{"formula": "HgGa2Se2", "sg": "R-3m, #166", "xc": "HSE06 with spin–orbit coupling", "Seebeck coefficient at zero doping and 900 K with 1/τ(E) ∝ DOS(E) [μV K⁻¹]": -342}
{"formula": "SiP", "sg": "R-3m, #166", "xc": "r2SCAN with spin–orbit coupling", "remark": "The undoped crystal's own electrons and holes change the coefficient by 10 μV/K or more up to 10¹⁸ per cm³ at 600 K and up to 10¹⁹ at 900 K, and the second set's often at heavier doping and lower temperature too. Those values hang on the gap, and on giving electrons and holes the same relaxation time. r2SCAN usually makes a gap too narrow. HSE06 gives these bands a gap of 1.09 eV", "Seebeck coefficient at zero doping and 600 K with 1/τ(E) ∝ DOS(E) [μV K⁻¹]": 399, "Seebeck coefficient at zero doping and 900 K with 1/τ(E) ∝ DOS(E) [μV K⁻¹]": 300}
{"formula": "La3Au3Sb4", "sg": "I-43d, #220", "xc": "r2SCAN with spin–orbit coupling", "remark": "The undoped crystal's own electrons and holes change the coefficient by 10 μV/K or more up to 10¹⁸ per cm³ at 600 K and up to 10¹⁹ at 900 K, and the second set's often at heavier doping and lower temperature too. Those values, of which some even have their sign reversed, hang on the gap, and on giving electrons and holes the same relaxation time. r2SCAN usually makes a gap too narrow. HSE06 gives these bands a gap of 0.77 eV", "Seebeck coefficient at zero doping and 600 K with 1/τ(E) ∝ DOS(E) [μV K⁻¹]": -530, "Seebeck coefficient at zero doping and 900 K with 1/τ(E) ∝ DOS(E) [μV K⁻¹]": -358}
{"formula": "PdS2", "sg": "C2/m, #12", "xc": "HSE06 with spin–orbit coupling", "Seebeck coefficient at zero doping and 600 K with 1/τ(E) ∝ DOS(E) [μV K⁻¹]": 64, "Seebeck coefficient at zero doping and 900 K with 1/τ(E) ∝ DOS(E) [μV K⁻¹]": 50}
{"formula": "CsCl-type TlI", "sg": "Pm-3m", "xc": "HSE06 with spin–orbit coupling", "Seebeck coefficient at zero doping and 900 K with 1/τ(E) ∝ DOS(E) [μV K⁻¹]": -689}
{"formula": "BaMoON2", "sg": "C222_1, #20", "xc": "r2SCAN with spin–orbit coupling", "remark": "The undoped crystal's own electrons and holes change the coefficient by 10 μV/K or more up to 10¹⁸ per cm³ at 900 K, and the second set's often at heavier doping and lower temperature too. Those values hang on the gap, and on giving electrons and holes the same relaxation time. r2SCAN usually makes a gap too narrow. HSE06 gives these bands a gap of 1.85 eV", "Seebeck coefficient at zero doping and 600 K with 1/τ(E) ∝ DOS(E) [μV K⁻¹]": -842, "Seebeck coefficient at zero doping and 900 K with 1/τ(E) ∝ DOS(E) [μV K⁻¹]": -624}
{"formula": "ordered BaTe0.25Se0.75", "sg": "Pmmm, #47", "xc": "r2SCAN with spin–orbit coupling", "Seebeck coefficient at zero doping and 900 K with 1/τ(E) ∝ DOS(E) [μV K⁻¹]": -733}
{"formula": "Ag2CuSbSe4", "sg": "I-42m, #121", "xc": "r2SCAN with spin–orbit coupling", "remark": "The undoped crystal's own electrons and holes change the coefficient by 10 μV/K or more up to 10²⁰ per cm³ at 300 K, up to 10²¹ at 600 K and up to 10²¹ at 900 K, and the second set's often at heavier doping and lower temperature too. Those values hang on the overlap, and on giving electrons and holes the same relaxation time. r2SCAN can close a real gap", "Seebeck coefficient at zero doping and 300 K with 1/τ(E) ∝ DOS(E) [μV K⁻¹]": -12, "Seebeck coefficient at zero doping and 600 K with 1/τ(E) ∝ DOS(E) [μV K⁻¹]": -24, "Seebeck coefficient at zero doping and 900 K with 1/τ(E) ∝ DOS(E) [μV K⁻¹]": -26}
{"formula": "Cu2CdSnTe2S2", "sg": "Fmm2", "xc": "r2SCAN with spin–orbit coupling", "remark": "The undoped crystal's own electrons and holes change the coefficient by 10 μV/K or more up to 10¹⁹ per cm³ at 300 K, up to 10²⁰ at 600 K and up to 10²⁰ at 900 K, and the second set's often at heavier doping and lower temperature too. Those values, of which some even have their sign reversed, hang on the gap, and on giving electrons and holes the same relaxation time. r2SCAN usually makes a gap too narrow. HSE06 gives these bands a gap of 0.53 eV", "Seebeck coefficient at zero doping and 300 K with 1/τ(E) ∝ DOS(E) [μV K⁻¹]": -95, "Seebeck coefficient at zero doping and 600 K with 1/τ(E) ∝ DOS(E) [μV K⁻¹]": -92, "Seebeck coefficient at zero doping and 900 K with 1/τ(E) ∝ DOS(E) [μV K⁻¹]": -89}
{"formula": "Sr4BiSbO", "sg": "I4mm, #107", "xc": "r2SCAN with spin–orbit coupling", "remark": "The undoped crystal's own electrons and holes change the coefficient by 10 μV/K or more up to 10¹⁸ per cm³ at 900 K, and the second set's often at heavier doping and lower temperature too. Those values hang on the gap, and on giving electrons and holes the same relaxation time. r2SCAN usually makes a gap too narrow. HSE06 gives these bands a gap of 1.11 eV", "Seebeck coefficient at zero doping and 600 K with 1/τ(E) ∝ DOS(E) [μV K⁻¹]": -491, "Seebeck coefficient at zero doping and 900 K with 1/τ(E) ∝ DOS(E) [μV K⁻¹]": -352}
{"formula": "BaLaAgTe2Se", "sg": "Cmcm", "xc": "HSE06 with spin–orbit coupling", "Seebeck coefficient at zero doping and 900 K with 1/τ(E) ∝ DOS(E) [μV K⁻¹]": -398}
{"formula": "Sr3GaP3", "sg": "Cmce, #64", "xc": "HSE06 with spin–orbit coupling", "Seebeck coefficient at zero doping and 900 K with 1/τ(E) ∝ DOS(E) [μV K⁻¹]": -653}